Computed values

[r²SCAN] Ir₂TiMg (space group Fm3̄m): ΔE_f = -0.9 eV atom⁻¹
[r²SCAN] HfBaS₃ (space group R3̄c): ΔE_f = -2.1 eV atom⁻¹
[r²SCAN] Sn₆Mn₆Dy (space group P6/mmm): ΔE_f = -0.2 eV atom⁻¹
[r²SCAN] MnCr₄V₃ (space group P4/mmm): ΔE_f = 0.0 eV atom⁻¹
[r²SCAN] SrPaNb2O8 (space group I-4): ΔE_f = -3.3 eV atom⁻¹
[r²SCAN] Sn₂Sr₃Si₂ (space group Immm): ΔE_f = -0.5 eV atom⁻¹
[r2SCAN+rVV10] C₁₇H₁₆O₂ (space group P2₁): ΔE_f = -0.1 eV atom⁻¹
[r2SCAN+rVV10] Pm₂TlLiS₄ (space group Cmcm): ΔE_f = -1.9 eV atom⁻¹
[r2SCAN+U] FeCoFrF₆ (space group Imma): ΔE_f = -2.7 eV atom⁻¹
[r2SCAN+rVV10] Cs₃AsS₄ (space group I4̄3m): ΔE_f = -1.0 eV atom⁻¹
[r²SCAN] Zn₃Ni₄Ti₂ (space group C2/m): ΔE_f = -0.4 eV atom⁻¹
[r²SCAN] NiRaH₆ (space group R3̄m): ΔE_f = -0.3 eV atom⁻¹